DFT results

a (11-20)-oriented MgPd4ScSn2 surface (#166) (9.1 Å thick layer) was studied in r2SCAN+SOC, where its density of states N(E) averaged over approximately E_F ± 0.2 eV equals 0.495 states/eV per atom.